| Formula | Space group | Case | Method | Remark | Result | measured |
|---|---|---|---|---|---|---|
| α-CuI$_{2}$O$_{6}$ | - | N$_\text{O}$ defect (site 3 of 6), 1-in-24 replacement | PBEsol | - | net spin moment of the cell 3 μB; largest spin moment on one atom 0.599 μB | - |
| P$_{2}$Se | P2$_{1}$/m | I$_\text{Se}$ defect, 1-in-8 replacement | rev-vdW-DF2 | - | calculated gap between filled and empty levels 0.000 eV | - |
| ordered LuTe$_{0.5}$Se$_{0.25}$S$_{0.25}$ | P2/m | - | LDA | - | density of states within about 0.4 eV of the Fermi level 0.392 states/eV per atom | - |
| FrRbSb$_{3}$ | Fmmm | Si$_\text{Sb}$ defect (site 1 of 2), 1-in-18 replacement | r2SCAN | doubtful: the moment doesn't fit the electron count, so bands are partly filled on this k-mesh | net spin moment of the cell 0.750 μB; largest spin moment on one atom 0.126 μB | - |
| (110)-oriented V$_{2}$WRh surface | P4/mmm | 8.6 Å thick film | HSE06 | - | work function 4.66 eV | - |
| KNa2CrO4 | I-42m | (100) surface, 14.4 Å film | HSE06 | - | net magnetic moment 0.12 μB/atom | - |
| PbHg$_{4}$Se$_{5}$ | Imm2 | - | PBEsol | - | hole mass (harmonic mean over directions) 1.704 m_e | - |
| ScAgSe$_{2}$ | P-3m1 | - | r2SCAN | - | lattice constant a 3.900 Å; lattice constant c 6.626 Å; density 5.913 g/cm³; mean distance to the nearest neighbour 2.762 Å; mean distance from Ag to its 6 nearest neighbours 2.867 Å | ScAgSe2 (orthorhombic, AgErSe2 type, P212121): density = 5.33 g/cm³ (X-ray density) |
| Ga$_{3}$AlNP$_{3}$ | Pmm2 | - | HSE06 | - | calculated widest gap near the Fermi level 1.535 eV; calculated gap between filled and empty levels 1.535 eV | - |
| Cs$_{2}$Sn$_{2}$O$_{3}$ | R-3m | Ba$_\text{Cs}$ defect (site 2 of 2), doped with 25% barium | r2SCAN | - | lattice constant a 6.129 Å; lattice constant c 15.73 Å; mean distance from the doped site to its 6 nearest neighbours 3.065 Å; change in volume per atom -7.201 % | - |
| Mg$_{3}$Cd$_{3}$S$_{4}$Te$_{2}$ | Cm | neutral Mg$_\text{i}$ defect, supercell size: 36 atoms | BLYP | - | net spin moment of the cell 0.000 μB; largest spin moment on one atom 0.000 μB | - |
| Ti$_{2}$Ag | I4/mmm | Sb$_\text{Ag}$ defect, 1-in-9 replacement | PBEsol | - | substitution energy -0.66 eV | - |